At the TPSS level, trigonal TaTi<sub>5</sub>C<sub>3</sub> (space group P31m) (remark: doubtful: it includes the strain energy of another functional's geometry) shows a formation energy of -0.7 eV per atom. At the PET-OMat-S+D3(BJ) (machine-learned potential) level, Mo2WSe6 (space group Cm) (at 0.5 GPa) (remark: without LO-TO splitting) shows a highest zone-center phonon frequency of 336 cm⁻¹. According to PET-MAD-S 1.6 (machine-learned potential), Pd4AuCu (space group P4/mmm) has a formation energy of -0.1 eV per atom. According to DFT (PBEsol), rhombohedral CdPbS<sub>2</sub> (space group R3m) (lattice parameters set to CdHgS<sub>2</sub> values) has a lowest optical phonon at the zone centre (negative if imaginary) of -49.42 cm⁻¹. At the vdW-DF2 level, rhombohedral InSc<sub>3</sub>SeTe<sub>5</sub> (space group R3m) shows a volume of 33 Å³ per atom. According to DSH, rhombohedral Li<sub>3</sub>NbS<sub>3</sub>Te (space group R3m) (+1% isotropic strain within the (0001) plane) has a computed band gap of 4.4 eV. At the PBEsol+DMFT level, TaCoCu4 (space group F-43m) (on the lattice of TaIrCu4) shows a largest lasting moment of a d shell in the paramagnet of 0.335 μB, a largest instantaneous moment of a d shell of 1.505 μB and a mass enhancement of the quasiparticles of 1.300. At the r2SCAN meta-GGA level, CsLuO2 (space group P63/mmc) shows a computed smallest direct gap of 3.364 eV. According to r2SCAN meta-GGA, YRuSi (space group P4/nmm) has a density of states within about 0.2 eV of the Fermi level of 0.588 states/eV per atom. At the MEAM (force field) level, tetragonal Mn<sub>2</sub>Fe<sub>2</sub>Ni (space group I4mm) shows a bulk modulus of 157 GPa. According to ωB97X, monoclinic Ba<sub>2</sub>LaTaO<sub>6</sub> (space group C2/m) (at 10 GPa) has a computed smallest direct gap of 10.42 eV. At the DFT (PBEsol) level, triclinic CsH<sub>2</sub>N (space group P1) shows a lattice constant a of 4.165 Å, a lattice constant b of 4.468 Å, a lattice constant c of 4.499 Å, a density of 3.347 g/cm³ and a mean distance to the nearest neighbour of 1.515 Å. Measurements on CsH2N (P4/nmm) find a density of 3.7 g/cm³. At the DFT (PBEsol) level, cubic spinel zinc orthogermanate shows a highest zone-centre vibration of the computed cell of 722.4 cm⁻¹. At the AM05 level, orthorhombic NbNiIrPt (space group Pmmm) (remark: without LO-TO splitting) shows a highest zone-center phonon frequency of 198 cm⁻¹. At the DFT (PBEsol) level, tetragonal CaMoS<sub>4</sub> (space group I4<sub>1</sub>/a) shows an elastic constant C13 of 33.17 GPa, an elastic constant C33 of 50.53 GPa, an elastic constant C44 of 11.59 GPa, a Poisson's ratio (Hill average) of 0.366, a longitudinal speed of sound in a polycrystal of 4.332 km/s and a transverse speed of sound in a polycrystal of 1.989 km/s. According to r2SCAN meta-GGA, Cs3RbLi2P2 (space group Pm) has a shortest distance from Cs to its first shell of neighbours of 3.637 Å and a longest distance from Cs to its first shell of neighbours of 4.547 Å. According to HSE06 hybrid DFT, Y2VPO8 (space group I-4m2) has a computed band gap of 4.6 eV. At the SevenNet-0+D3(BJ) (machine-learned potential) level, monoclinic Hf<sub>2</sub>ZrTiS<sub>4</sub>Se<sub>4</sub> (space group C2/m) (remark: without LO-TO splitting) shows a highest zone-center phonon frequency of 307 cm⁻¹. According to DFT (PBEsol), L10 CrPt (space group P4/mmm) has a density of states within about 0.4 eV of the Fermi level of 0.936 states/eV per atom, a highest zone-centre vibration of the computed cell of 311.9 cm⁻¹ and a largest spin moment on one atom of 1.853 μB. When CrPt (CuAu (L1_0) type, P4/mmm) is measured, the ordered moment is 2.24 μB (for Cr, 298 K, neutron diffraction). According to DFT (PBEsol), tetragonal Ba<sub>2</sub>MgAl<sub>7</sub> (space group P-4m2) (lattice parameters set to Ba<sub>2</sub>ZnAl<sub>7</sub> values) has a computed band gap of 0.0 eV. According to HSE06 hybrid DFT, monoclinic La<sub>2</sub>MoWN<sub>6</sub> (space group Pm) (remark: doubtful: the cell and its end members may not have kept one structure) has an energy of mixing from LaWN3 and LaMoN3 in the Pmc21 structure of 4.050 meV/atom. According to DFT (PBEsol), trigonal Mg<sub>4</sub>GeSiO<sub>8</sub> (space group P3m1) has a long-wavelength refractive index (mean over directions) of 1.747 and a birefringence (extraordinary less ordinary index) of 0.048. According to HSE06 hybrid DFT, monoclinic CaIn<sub>2</sub>Cl<sub>4</sub> (space group C2/m) (remark: doubtful: it includes the strain energy of another functional's geometry) has a formation energy of -1.6 eV per atom. At the r2SCAN meta-GGA level, MnPd8 (space group I4/mmm) (remark: without LO-TO splitting) shows a highest zone-center phonon frequency of 203 cm⁻¹.